SnGeSi$_{6}$ in P3m1, neutral silicon vacancy (site 5 of 6), 32-atom cell, from the pure elements by r2SCAN+SOC (remark: doubtful: it includes the strain energy of another functional's geometry) -> defect formation energy 2.32 eV